Computed values

| formula | system | functional | remark | CBM depth below vacuum [eV] |
|---|---|---|---|---|
| indium monoselenide | isolated sheet, bilayer, 0° twist, Se at the hollow site | PBE+D3(BJ) | - | 4.58 |
| PbHgTe2 | sheet, two layers, parallel, Te over Hg | hybrid DFT (HSE06) | doubtful | 4.50 |
| Bi2SeTe2 | isolated sheet, double layer, interlayer rotation 180°, Te at the Se top site | PBE+D3(BJ) | doubtful | 5.13 |
| WSeTe | isolated sheet, two monolayers stacked with a 180° twist, selenium over hollow sites | HSE06@PBE | doubtful | 2.88 |
| InS | sheet, two layers, turned 180°, S over a hollow | revPBE | - | 4.60 |
| SnSe2 | sheet, two layers, parallel, Se over a deeper Se | HSE06@PBE | - | 5.12 |
| MoSSe | isolated sheet, bilayer, 0° twist, S at the hollow site | DFT (r2SCAN) | doubtful | 3.71 |
| Bi2Se2Te | isolated sheet, double layer, interlayer rotation 180°, Se at the Te top site | HSE06@PBE | - | 4.52 |